DFT results

At the r2SCAN-D4/SMD//B3LYP-D4 level, the Mo–O bond-breaking reaction with two HF in aqueous etching of MoO$_3$, modeled by the MoO$_2$(OH)-OMoO$_2$OH cluster (route starting with metal binding of the new group, in 1 M pre-associated etchant with 3 extra explicit solvent waters) (remark: this method missed its lab check; includes the metal's uptake of water; the metal may hold too few waters; forms with a further bridge, which can be much lower, were left out) shows a Gibbs free energy of association of the separated reactants into the reactant complex at 25 °C of 7.0 kJ/mol, a Gibbs free energy of the first transition state (Mo-F bond formation) relative to the separated reactants at 25 °C of 21.4 kJ/mol, a Gibbs free energy of the first intermediate (bond intact, new non-water ligand on the metal) relative to the separated reactants at 25 °C of -14.1 kJ/mol, a G$_{rel}$ of the second TS (H transfer and Mo–F bond formation, 25 °C, zero at the isolated reactants) of -3.6 kJ/mol, a Gibbs free energy change at 25 °C from the separated reactants to the second intermediate, with the bond intact and a new non-water ligand on the metal center of -28.2 kJ/mol and a ΔG‡ for H transfer via TS3 measured from the separated reactants at 25 °C of -21.4 kJ/mol.

At the RPBE//rev-vdW-DF2 level, CH$_3$C(O)$_2$CHC(C)O/Ru(10$\bar{1}$1) (remark: the same calculation in rev-vdW-DF2 missed its lab check) shows an energy of formation from CH$_4$(g), H$_2$O(g) and H$_2$(g) of 7.29 eV.

At the rev-vdW-DF2 level, surface decomposition of CH$_2$CHCH* to CHCHCH* + H* on the Si termination of tetragonal-phase WSi$_2$(112) shows a C–H distance in the transition state, breaking bond of 1.65 Å, an abs(ν$_{imag}$) at the TS, rigid slab of 828 1/cm, a net QTAIM charge on the adsorbate in the transition state of -1.69 e and a ΔZPE‡ (forward) of -0.15 eV.

At the B2GP-PLYP-D3(BJ)//ωB97X-D3(BJ) level, gaseous RuOCl⁺ (singlet, cation of: chlorooxoruthenium) shows a singlet–triplet electronic energy gap (E$_T$ − E$_S$) of 0.57 eV and a singlet → quintet electronic energy change ΔE of 0.87 eV.

According to r2SCAN+rVV10, polar orthorhombic (Pca21) Hf0.5Zr0.5O2 with Al on 6.25% of the cation sites, Si on 3.12% of the cation sites and compensating vacancies on 1.56% of the O sites (stress-free, one quasi-random Zr15Hf14Al2SiO63 cell, uniform polarization reversal through the tetragonal structure) (remark: not checked against measurements; the polar phase is strongly distorted; the tetragonal structure is distorted; the reversed state isn't stable) has an energy barrier to the tetragonal phase of 12.1 meV per formula unit.

At the r²SCAN level, an O atom (bonded to 2 In and 2 Ga; 2.65 Å from the defect) at an O vacancy holding two H (charge 0; as two H on metals; the missing O was bonded to 2 In and 2 Ga; nearest metals Ga at 1.8 Å, In at 2.1 Å, Ga at 2.4 Å, In at 2.5 Å and In at 3.6 Å) in amorphous InGaZnO$_4$ quenched at 270 K/ps (remark: such values missed their lab check; a learned potential made the glass) shows an electric quadrupole coupling constant C_Q of the O-17 nucleus of 4.46 MHz and an electric-field-gradient (EFG) asymmetry η of 0.48.

At the RPBE//rev-vdW-DF2 level, BH$_2$Br* → BHBr* + H* on W(110) shows an E$_a$ from the adsorbed reactant of 0.45 eV and a saddle-point energy with respect to the gaseous reactant of -1.86 eV.

At the r2SCAN+rVV10 level, the band of the bend of OH bonded to two Hf (mixed with the skeletal bend at OH bonded to two Hf; symmetric Hf-O stretch of OH bonded to two Hf; the 5th highest in wavenumber of 5 such; 2 modes per cell) at the reacting site after the step O-H* + HfCl4 → O-HfCl3* + HCl on hydroxylated monoclinic HfO2(-111), with 2.3 terminal OH and 2.3 bridging OH per nm² (1.3 nm² cell) (remark: the product may have lower forms; less sure, as it couples to atoms that were held) shows an assigned motion's contribution to the vibrational band of 41 %.

At the r²SCAN level, a vacant N site near the interface of Si$_3$N$_4$ on both polar faces of Al$_{0.25}$Ga$_{0.75}$N (interface 2, Al$_{0.25}$Ga$_{0.75}$N (000$\bar{1}$) (N face)/amorphous Si$_3$N$_4$, d = 3.7 Å into the Si$_3$N$_4$, site bonded to 3 Si atoms) (remark: one site in one model; includes a wider rearrangement of the stack; the defect moves or rebonds away from this site; not converged with the cell's size; the same calculation in HSE06 missed its lab check) shows a U_eff = E(q+1) + E(q−1) − 2E(q) at q = +2 of -2.18 eV.

According to r²SCAN, an O atom (bonded to 1 In, 1 Ga and 2 Zn; 3.09 Å from the defect) at an O vacancy (charge 0; the missing O was bonded to 1 Ga and 3 Zn; nearest metals Zn at 1.5 Å, Zn at 1.6 Å, Zn at 1.9 Å, Ga at 2.6 Å and Zn at 3.1 Å) in amorphous phase of In-Ga-Zn-O with 1:3:6 cation stoichiometry (remark: not checked against measurements; a learned potential made the glass; includes a lasting rearrangement of the glass; with the core hole its sign may differ) has a ΔE$_B$(O 1s, initial state) with respect to the pristine-film O average of 0.06 eV and an initial-state chemical shift of the O 1s XPS binding energy from the same atom's defect-free value of 0.22 eV.

At the LAK on r2SCAN geometries level, an O atom (neighbours Zn at 1.88 Å (which has 3 O), In at 2.13 Å (5 O), In at 2.26 Å (6 O), In at 2.41 Å (5 O); 2.52 Å from the defect) at an O vacancy (charge +1; the missing O was bonded to 2 In and 2 Zn; nearest metals Zn at 1.8 Å, In at 2.1 Å, Zn at 2.2 Å, In at 2.9 Å and Zn at 3.0 Å) in amorphous In-Zn-O with In:Zn = 1:3 (remark: not checked against measurements; a learned potential made the glass; it may ionize in a larger cell; this form is never the stable one in HSE06) shows a ¹⁷O isotropic hyperfine coupling constant of -51.2 MHz, a ¹⁷O hyperfine tensor eigenvalue closest to zero of -41.9 MHz, a principal ¹⁷O hyperfine coupling constant of intermediate magnitude of -42.2 MHz and a largest-magnitude principal value of the ¹⁷O hyperfine tensor of -69.6 MHz.

According to rev-vdW-DF2, pseudomorphic Ag on Ru(0001) (remark: the same calculation in r2SCAN+rVV10 missed its lab check on wetting) has an energy per atom to add ML 1, referenced to strain-free bulk metal (negative if wetting) of -0.27 eV, an incremental formation energy per atom of layer 2 vs. unstrained bulk metal of 0.06 eV, an incremental formation energy per atom of layer 3 vs. unstrained bulk metal of 0.13 eV, a γ(1 ML/substrate) − γ(bare substrate), with μ$_{metal}$ = E$_{bulk}$ of -0.68 J m-2, a per-atom atomization energy of the first adsorbed monolayer, to free atoms and the bare substrate of 3.04 eV and a first-monolayer subsurface energy relative to the surface overlayer, per atom (negative if burial is favoured) of 1.43 eV.

According to r2SCAN+rVV10, a rearranged form of bare β-Ga2O3(010), after adsorbing 10.2 HF per nm² (1.37 nm² cell) (remark: a rebuilt layer, which a real surface needn't reach; from a provisional projection) has a mean H-O ICOHP for added hydrogen bonded to 1 O of -9.24 eV and an ICOBI_avg (H–O) for added H with 1 H–O bonds of 0.73.

At the RPBE on rescaled r2SCAN geometries level, a freestanding [100]-oriented nanowire, 0.78 nm in diameter, of tantalum phosphide (I4$_1$md) (10-atom Ta$_5$P$_5$ repeat unit) shows a N(E$_F$) of 0.359 states/(eV atom).

According to r²SCAN, an O atom (bonded to 2 In and 2 Ga; 2.90 Å from the defect) at an O vacancy holding one H (charge -1; as H on metal; the missing O was bonded to 2 In and 2 Ga; nearest metals Ga at 1.8 Å, Ga at 2.2 Å, In at 2.3 Å, In at 2.3 Å and Ga at 3.4 Å) in amorphous phase of In-Ga-Zn-O with 4:1:1 cation stoichiometry (remark: not checked against measurements; a learned potential made the glass; the structure isn't a minimum in HSE06; it may ionize in a larger cell; metals trap two of the electrons, and in HSE06 such forms are almost never as stable as charge +1; without the cell's charged background, about 0.2 eV higher per unit of positive charge; with the core hole its sign may differ) has a ΔE$_B$(O 1s, initial state) with respect to the pristine-film O average of 0.48 eV and an initial-state chemical shift of the O 1s XPS binding energy from the same atom's defect-free value of -0.21 eV.

According to optB88-vdW//r2SCAN+rVV10, tetrakis(dimethylamido)titanium adsorbed on amorphous Si3N4 with 4.3 NH2 and 4.3 NH per nm² (1.16 nm² cell) (remark: not checked against measurements; one patch of a glass that a learned potential made; the slab has a lower form) has a molecular adsorption energy (negative if bound) of -1.13 eV.

At the PBEsol on HSE06 geometries level, the B interstitial (B$_{i}$) in diamond cubic silicon (charge 0, spin 1/2, about Cs symmetry, nucleus: Si with 4 Si at 2.35 to 2.36 Å, 5.61 Å from the atom with the most spin, mean of 2 alike) (remark: this charge is never the stable one; the isotropic part lacks core polarization) shows an isotropic HFCC of ²⁹Si of -23.9 MHz and a b(²⁹Si) (A∥ = a + 2b) of -2.08 MHz.

At the HSE level, Sn at the In position (Sn$_{In}$) in ZB indium phosphide (remark: this method missed its lab check) shows a highest stable charge state of 1 e and a minimum stable charge q$_{min}$ of 0.00 e.

At the ωB97M-V//ωB97X-D3(BJ) level, the gas-phase dissociation tBu-dad⁺ → (CH3)3CNCHCNC(CH3)3⁺ + H (parent molecule: 1,4-di-tert-butyl-1,4-diazabutadiene) (remark: not checked against measurements; the ion is at best metastable) shows a ΔE$_{diss}$(0 K) of 1.23 eV.

According to ωB97X-D3(BJ), gaseous XeF⁻ (singlet, in loosely held pieces, anion of: xenon monofluoride) has a Xe Hirshfeld charge of -0.11 e and a F Hirshfeld charge of -0.89 e.

At the DD-RSH-CAM level, Ta at the Al position (Ta$_{Al}$) in zinc-blende aluminum arsenide (F$\bar{4}$3m) shows a PL band width W(300 K) for electron capture by the +1 state of 0.22 eV.

According to PBEsol + harmonic transition-state theory on rescaled r2SCAN geometries and vibrations, F migration by the interstitial mechanism in TiN (Fm-3m) (under 1 bar of F2, as if the solution stayed dilute and no compound formed) (remark: not checked against measurements) has a base-10 logarithm of the permeability in atoms per meter per second at 100 °C of -35.3, a base-10 logarithm of the permeability in atoms per meter per second at 400 °C of -11.5 and a base-10 logarithm of the permeability in atoms per meter per second at 800 °C of -0.3.

According to r²SCAN, gallium arsenide (F$\bar{4}$3m) (under uniaxial compression along [111], all other stress components relaxed) has a true compressive stress at 12% compression of 17.4 GPa, a true compressive stress at 14% compression of 19.5 GPa, a true compressive stress at 16% compression of 21.9 GPa and a true compressive stress at 18% compression of 23.7 GPa.

According to r²SCAN, an O atom (bonded to 1 In, 2 Ga and 1 Zn; 3.17 Å from the defect) at an O vacancy holding one H (charge +1; as H on metal; the missing O was bonded to 3 Ga; nearest metals Ga at 1.9 Å, Ga at 2.3 Å, Ga at 2.3 Å, Zn at 2.5 Å and Ga at 3.4 Å) in amorphous phase of In-Ga-Zn-O with 1:2:1 cation stoichiometry (remark: such values missed their lab check; a learned potential made the glass) has an electric quadrupole coupling constant C_Q of the O-17 nucleus of 1.74 MHz and an electric-field-gradient (EFG) asymmetry η of 0.31.